Computed values

compound  system  method  remark  result
zinc blende ZnO with Sn on 4.17% of the cation sites and compensating vacancies on 4.17% of the cation sites  stress-free, one quasi-random Zn44Sn2O48 cell  r²SCAN+rVV10  the same calculation in HSE06 missed its lab check  calculated VBM–CBM gap (counting any defect levels) 0.7 eV
lanthanum and tantalum co-doped HfO2, monoclinic P21/c polymorph, 6.25% and 6.25% of cation sites respectively  in-plane cell vectors of the polar phase's (001) plane scaled by 0% biaxial strain, own orientation of lowest energy, one special quasi-random Hf28La2Ta2O64 cell  HSE06 on r²SCAN+rVV10 geometries  not checked against measurements  calculated VBM–CBM gap (counting any defect levels) 5.2 eV
Ga-substituted Pbca Hf0.75Zr0.25O2 (antipolar orthorhombic), Ga/(all cations) = 6.25%, compensating O vacancy site fraction = 1.56%  fully relaxed Hf23Zr7Ga2O63 supercell, one special quasi-random structure  r2SCAN  not checked against measurements  calculated VBM–CBM gap (counting any defect levels) 4.2 eV
Zn/Hf co-substituted AlN in the layered hexagonal phase, kept flat, with cation-site fractions of 16.7% and 16.7%, respectively  film constrained in plane to the (0001) net of the wurtzite phase, equibiaxial strain -1%, alloy modeled by one Al32Zn8Hf8N48 SQS  LDA  the same calculation in HSE06 missed its lab check  calculated VBM–CBM gap (counting any defect levels) 1.0 eV
polar Pca2₁ phase of Hf0.5Zr0.5O2 with 6.25 cat.% Gd and compensating vacancies on 1.56% of O sites  (001) epitaxial film, biaxial strain of +2%, alloy modelled by one Hf15Zr15Gd2O63 SQS, spatially uniform switching via a tetragonal structure  HSE06 on r²SCAN+rVV10 geometries  the tetragonal structure is no minimum here, so the path may pass by others; 4f levels left out  calculated VBM–CBM gap (at the transition state) 5.3 eV
Hf0.5Zr0.5O2 (polar orthorhombic, Pca2_1) co-doped with Gd on 6.25% and Ti on 3.12% of cation sites, with charge-compensating vacancies on 1.56% of the O sublattice  fully relaxed Zr15Hf14Gd2TiO63 supercell, one special quasi-random structure  HSE06  not checked against measurements; 4f levels left out  calculated VBM–CBM gap (counting any defect levels) 4.5 eV
polar Pca2₁ phase of ZrO2 with 12.5 cat.% Sc and compensating vacancies on 3.12% of O sites  film orientation (111), 0% biaxial strain, Zr28Sc4O62 simulation cell, one quasi-random structure  LDA  not checked against measurements; the polar phase is strongly distorted  calculated VBM–CBM gap (counting any defect levels) 3.7 eV
monoclinic (P21/c) HfO2 with Y on 3.12% of cation sites and H on 1.56% of anion sites  fully relaxed Hf31YO63H supercell, one special quasi-random structure  HSE06 on r²SCAN+rVV10 geometries  not checked against measurements  calculated VBM–CBM gap (counting any defect levels) 5.8 eV
aluminum-doped tetragonal HfO2 (space group P42/nmc) with Al on 12.5% of its cation sites and compensating vacancies on 3.12% of its O sites  in-plane cell vectors of the polar phase's (111) plane scaled by 0% biaxial strain, own orientation of lowest energy, one special quasi-random Hf28Al4O62 cell  r2SCAN  not checked against measurements; the tetragonal cell is distorted, and is tetragonal only on average  calculated VBM–CBM gap (counting any defect levels) 4.7 eV
top-layer PtSSe (Se-Pt-S from the bottom) over bottom-layer GaS, AbbA CbA stacking  stacking written from the bottom layer up, anion sites capitalized, lattice mismatch fully accommodated by strain  rev-vdW-DF2 with spin-orbit coupling  not checked against measurements  calculated VBM–CBM gap 1.4 eV
wurtzite-structure Al0.75Sc0.25N with 6.25% cation-site occupancy by silicon and 2.08% charge-compensating metal-site vacancies  film orientation (0001), 0% biaxial strain, Al32Sc12Si3N48 simulation cell, one quasi-random structure  LDA  the same calculation in HSE06 missed its lab check  calculated VBM–CBM gap (counting any defect levels) 2.7 eV
lanthanum- and vanadium-doped TiO2 anatase (1 La and 1 V in place of titanium in 16 formula units)  energetically preferred among sampled configurations, mechanically free, P1 structure  DD-PBE0 on r²SCAN+rVV10 geometries  not checked against measurements  calculated VBM–CBM gap 3.4 eV